[HSE06 ΔSCF on r2SCAN+rVV10 geometries] amorphous Si3N4 bearing 4.3 NH2 groups and 4.3 NH groups per square nanometer, N atom (in C6H18HfN3; bonded to 2 C and Hf; N-C 1.45 Å, N-Hf 2.07 Å) of the adsorbed product of the step N-H* + Hf(NMe2)4 → N-Hf(NMe2)3* + HNMe2, adsorption density 0.86 nm⁻² (remark: its lab check passed, but had no case like this; one small patch, and a learned potential made the glass; the surface is metastable, as it has a lower form; the product may have lower forms): N 1s XPS peak position on a binding-energy scale zeroed at the adsorbate-free surface's vacuum level and calibrated with one measured line = 401.89 eV, EB(N 1s) − EB(substrate N 1s) = 0.82 eV